Computed values

SnSi2 in #139; LDA (remark: doubtful: it includes the strain energy of another functional's geometry); relative energy vs. the Pm polymorph: 206.3 meV per atom